DFT results

Calculations on Ca₂Sn₂OsO₄(SO₄)₅ (space group P1) with r2SCANh yield a theoretical band-gap energy of 2.0 eV.
With B3LYP, we obtain for Sn₁₂Ge₁₁TeO₄₈ (space group P2/m) a theoretical band-gap energy of 1.9 eV.
Calculations on Sn₂GeO₆ (space group Pbcn) with r2SCAN+rVV10 yield a theoretical band-gap energy of 2.1 eV.
With HSE06, we obtain for LiCa3ErO5 (space group Cc) (remark: 4f levels left out) a theoretical band-gap energy of 5.6 eV.
With r2SCANh, we obtain for Ag₃VS₄ (space group I-42m) a theoretical band-gap energy of 1.0 eV.
Calculations on Tl2Zn3Se4 (space group P-4m2) with HSE06 yield a theoretical band-gap energy of 1.2 eV.
With r²SCAN, we obtain for Sr₄ZrGe₃O₁₂ (space group Im-3m) a theoretical band-gap energy of 3.3 eV.
Calculations on In₂O₃ (space group R-3) with HSE06 yield a theoretical band-gap energy of 2.6 eV. Experiment gives In2O3 (Ia-3) a band gap of 2.6 eV (298 K, indirect).
With r2SCANh, we obtain for Sr₂₃CePoTe₇O₄₈ (space group P1) a theoretical band-gap energy of 2.0 eV.
With HSE06, we obtain for ZnSO₄ (space group P2₁2₁2₁) a theoretical band-gap energy of 6.3 eV.
With HSE06+D3, we obtain for Ga₃W₂S₇ (space group P-6) a theoretical band-gap energy of 2.0 eV.
With HSEsol, we obtain for Mg11GaSe8S4 (space group P1) a theoretical band-gap energy of 1.7 eV.